{"compound": "amorphous SiO2 with 4.1 OH/nm²", "system": "reaction OH* + imidazole → N2C3H3* + H2O, 1.45 nm² cell", "method": "optB88-vdW//r²SCAN+rVV10", "remark": "r2SCAN+rVV10 missed its lab check on barriers; one patch of a glass that a learned potential made; the adsorbed and transition states count from slightly different forms of the surface; the reference surface relaxed to a lower form; the slab has a lower form", "activation barrier (from the adsorbed state) [eV]": 2.14}
{"compound": "Si(111):H (1 H per top Si)", "system": "etch step (*Si)GeCl3 + H2O(g) → *SiH + GeCl3(OH)(g) (H2O breaking the last Ge-Si back bond), 1.15 nm² cell", "method": "HSE06-D3(BJ)//r²SCAN+rVV10 with a CCSD(T) cluster correction", "remark": "r2SCAN+rVV10 missed its lab check on barriers", "activation barrier (from the adsorbed state) [eV]": 2.76, "transition-state energy (relative to the separated reactants) [eV]": 2.55, "reverse barrier (from the adsorbed products) [eV]": 2.30}
{"compound": "amorphous Si3N4 with 4.3 NH2 and 4.3 NH per nm²", "system": "reaction Mo(CO)6 → MoC6O6(NH2)* (in which the surface's Si-N bond parts, with what it took from the surface in brackets), 1.16 nm² cell", "method": "r²SCAN+rVV10", "remark": "this method missed its lab check on barriers; its edge-sharing tetrahedra may be unusually reactive; one patch of a glass that a learned potential made; the slab has a lower form", "activation barrier (from the adsorbed state) [eV]": 1.55, "transition-state energy (relative to the separated reactants) [eV]": 1.00}
{"compound": "2×1-reconstructed Si(001), otherwise H-terminated", "system": "reaction SiCl3* + H* → SiCl2* + HCl(g) (elimination from an adsorbed fragment; the group's Cl leaves with the other site's H, and its Si atom bonds to that site) at neighbouring atoms of two dimers in one row (Ge-SiCl3 and Ge-H), 2.36 nm² cell", "method": "HSE06-D3(BJ)//r²SCAN+rVV10 with a ωB97M-V cluster correction", "remark": "not checked against measurements", "activation barrier [eV]": 3.29, "reverse barrier (from the adsorbed products) [eV]": 1.47}